Computed values

At the DFT-PBEsol level, LaAlSi [P-6m2] shows a mean atomic volume of 22.3 A^3/atom. At the PET-OMat-S (machine-learned potential) level, AlIrZn2 [I-4m2] shows a modulus of rigidity (Hill average) of 58.97 GPa, an aggregate Young's modulus Y (VRH) of 156.2 GPa, an elastic modulus C$_{11}$ of 189.7 GPa, an elastic modulus C$_{12}$ of 141.6 GPa, an elastic modulus C$_{13}$ of 112.5 GPa and an elastic modulus C$_{33}$ of 224.6 GPa. According to DFT (r2SCAN), cubic TiPdZnIn [F$\bar{4}$3m, cubic] has a mean atomic volume of 16.4 A^3/atom. According to DFT (r2SCAN), orthorhombic Nb$_{2}$PtAl$_{3}$ [Cmmm, orthorhombic] (-1% biaxial strain in the (001) plane) has a computed band gap of 0.00 eV. According to DFT (LDA), Ag6As2O6SeS [R3] has an effective mass of electrons of 0.19 m_0. According to DFT-PBEsol, GaIn2P3 [Imm2] has a mean atomic volume of 23.5 A^3/atom. According to DFT-PBEsol, orthorhombic BaSr$_{3}$Te$_{4}$ [Cmmm, orthorhombic] (remark: doubtful) has an effective mass of electrons of 0.34 m_0. According to DD-PBE0, rock-salt barium oxide [Fm$\bar{3}$m, cubic] has a computed band gap of 3.94 eV. Experimentally, it has a band gap of 4.0 eV (rocksalt). According to DFT-PBEsol, HfTaAl2 [P4/mmm] has a N(E) within ~0.2 eV of E$_{F}$ of 0.603 states/eV per atom, a modulus of rigidity (Hill average) of 69.86 GPa, an aggregate Young's modulus Y (VRH) of 179.6 GPa, an elastic modulus C$_{11}$ of 187.8 GPa, an elastic modulus C$_{12}$ of 141.7 GPa and an elastic modulus C$_{13}$ of 101.8 GPa. At the PBEsol+DMFT level, monoclinic Fe$_{5}$Ir [C2/m, monoclinic] shows a max. long-lived d moment (PM state) of 2.211 μ_B and a highest instantaneous on-site magnetic moment of the d electrons of 2.579 μ_B. According to PET-OMat-S (machine-learned potential), Y2AgCu3 [P4mm] has a formation energy per atom of -0.21 eV per atom. According to DFT-PBEsol, monoclinic GaAlS$_{2}$Se [Cm, monoclinic] has a formation energy per atom of -0.80 eV per atom.